First-principles data

Os₂P₂NCl (No. 7), -1.5% uniaxial strain along [010]; SevenNet-l3i5 (machine-learned potential); strain energy per atom 1.795 meV per atom; uniaxial tensile stress (negative in compression) -2.084 GPa
GdRh₄C (gadolinium rhodium carbide) (No. 191); PBE+U; magnetic moment 1.18 μB per atom
HfSn₃S₇Se (No. 6); B3LYP (remark: doubtful: the step to a band edge, which was taken from another method's bands, may not hold here); theoretical bandgap 0.95 eV
Zr-In compound ZrIn (No. 221); PBEsol; calculated density 7.947 g cm⁻³; mean nearest-neighbor separation 3.035 Å; lattice parameter along the a axis 3.505 Å; ⟨dNN⟩ (Zr site, 8-fold coordination) 3.035 Å
ScHF (No. 216); PBE; DOS within ~0.2 eV of EF 0.611 states/eV per atom; avg. Fermi velocity vF 2.863 10⁵ m/s; Voigt–Reuss–Hill shear modulus 32.26 GPa; modulus of elasticity (Hill average) 87.00 GPa; C11 143.2 GPa; C12 71.87 GPa
MnZnTiO₄ (manganese zinc titanium oxide) (No. 74), +0.75% uniaxial strain along [001]; SevenNet-0 (machine-learned potential); strain energy per atom 0.225 meV per atom; uniaxial tensile stress (negative in compression) 0.841 GPa
Sc₃In₂N₅ (scandium indium nitride) (No. 166), -2% uniaxial strain along [0001]; PBEsol; directionally averaged hole effective mass (harmonic mean) 0.394 m_e; strain energy per atom 5.251 meV per atom; uniaxial tensile stress (negative in compression) -6.893 GPa
SnSSe (P-3m1); PBE+D3(BJ); DOS at EF 0.441 states/eV per atom
InNaO (P4/mmm); r2SCAN; DOS within ~0.2 eV of EF 0.196 states/eV per atom
Li₂TaNbO₆ (lithium tantalum niobium oxide) (No. 146), -2.25% uniaxial strain along [0001], other dimensions held; HSE06@PBE; theoretical bandgap 5.55 eV
rock salt lead telluride (No. 225); LDA; Voigt–Reuss–Hill shear modulus 29.88 GPa; modulus of elasticity (Hill average) 74.58 GPa; C11 139.6 GPa; C12 4.22 GPa; C44 16.03 GPa; VRH Poisson's ratio 0.248 [expt.: shear modulus = 22 GPa (cubic, 293 K, polycrystal average from single-crystal data), Young's modulus = 56.9 GPa, C11 = 107.95 GPa (altaite, 298 K), C12 = 7.7 GPa (single crystal, 298 K, adiabatic), C44 = 13 GPa (rock salt, 300 K), Poisson's ratio = 0.28 (300 K, ultrasonic pulse-echo)]
Ni-Au compound Ni₇Au (No. 123), -4.5% biaxial strain in the (001) plane; PBE; lattice strain perpendicular to the (001) planes 5.671 %
Cd₅SSe₂Te₂ (No. 44); PET-MAD-S 1.6 (machine-learned potential); heat of formation -0.55 eV per atom
SrAl₂Ge₂ (strontium aluminum germanide) (No. 164), on the lattice of CaAl2Ge2; PBEsol; theoretical bandgap 0.00 eV
K₃PdCoO₄ (potassium palladium cobalt oxide) (No. 63); PBE+U; magnetic moment 0.00 μB per atom
FePtSb (iron platinum antimonide) (No. 189); PBE; cell volume per atom 17.1 Å^3/atom